First-principles data

Q: What does r2SCAN ΔSCF give for the point defect P_Ga in cubic gallium arsenide (charge 0, atom: As with 3 Ga at 2.42 Å, 2.2 Å from the defect) (remark: such values missed their lab check; metastable, as the same atoms form a lower defect; one k-point can split like atoms by about 0.3 eV)?
A: The core-level As 3d binding-energy shift (relative to the perfect crystal) is -0.71 eV, the initial-state part of the As 3d shift (relative to the perfect crystal) is -0.72 eV and the final-state (screening) part of the As 3d shift (relative to the perfect crystal) is 0.01 eV.

Q: What does r2SCAN ΔSCF on HSE06 geometries give for an As atom (bonded to 1 Al at 2.47 Å, 1 As at 2.55 Å, 1 Ga at 2.55 Å and 1 In at 2.75 Å; 2.5 Å from the defect's centre; 1.1 Å into the In0.5Ga0.5As from the interface) at an As dangling bond (backed by one Al, one Ga and one In) (charge +1; 0.9 Å into the In0.5Ga0.5As from the interface) in a stack of Al₂O₃/As-terminated In₀.₅Ga₀.₅As(001) (remark: atoms' shifts narrowly missed their lab check; one small model of the interface; the alloy is an ordered stand-in; atoms move off their sites; the defect has rebonded away from its first site)?
A: The core-level As 3d binding-energy shift (relative to the mean line inside the In0.5Ga0.5As without the defect) is 0.59 eV.

Task: estimate the r2SCAN ΔSCF result for As on Si's site next to F on O's site in α-quartz SiO2 (space group P3221) (charge 0, atom: As with 3 O at 1.75 to 1.79 Å, part of the defect) (remark: such values missed their lab check).
Answer: core-level As 3d binding-energy shift (relative to As on Si's site at charge +1) -3.39 eV, initial-state part of the As 3d shift (relative to As on Si's site at charge +1) -3.84 eV and final-state (screening) part of the As 3d shift (relative to As on Si's site at charge +1) 0.45 eV

Task: estimate the PBEsol ΔSCF on r2SCAN geometries result for As on Si's site next to Ga on Si's site in diamond cubic Si (space group Fd-3m) (charge 0, atom: As with 3 Si at 2.40 Å and 1 Ga at 2.49 Å, part of the defect) (remark: such values missed their lab check; one k-point can split like atoms by about 0.3 eV).
Answer: core-level As 3d binding-energy shift (relative to As on Si's site at charge +1) -0.62 eV